Simulation summary

| Compound | Space group | System | Method | Remark | Result |
|---|---|---|---|---|---|
| YSc4GaN6 | #5 | - | SevenNet-l3i5 (machine-learned potential) | - | ΔHf -1.54 eV/atom |
| WSeTe | - | sheet | GGA-PBE | - | ΔHf -0.30 eV/atom |
| TiMo2Si2C5 | #160 | - | vdW-DF2 | - | cell volume per atom 12.7 Å3/atom |
| Li4AuCuSb2 | #160 | - | PET-OMat-S (machine-learned potential) | - | arithmetic mean of the Voigt and Reuss shear moduli 19.74 GPa; Young's modulus (Voigt–Reuss–Hill average) 52.74 GPa; stiffness matrix element C11 98.00 GPa; stiffness matrix element C12 37.14 GPa; stiffness matrix element C13 24.69 GPa; stiffness matrix element C33 113.5 GPa |
| scacchite (MnCl2) | #166 | - | LDA | not the ground state | electron band mass 1.38 mₑ |
| TaWCO | #156 | - | GGA-PBE | - | DOS within ~0.2 eV of EF 0.808 states/eV per atom; average electron speed at the Fermi level 1.978 10⁵ m/s |
| Ag3Cu3Sn2 | #38 | biaxially strained by +1% in the (010) plane | PET-OMat-S (machine-learned potential) | - | E_strained − E_unstrained 1.064 meV atom⁻¹; average in-plane stress (σxx + σyy)/2 (tensile > 0) 1.005 GPa |
| FeB2 | #62 | - | WC | - | calculated energy band gap 0.44 eV |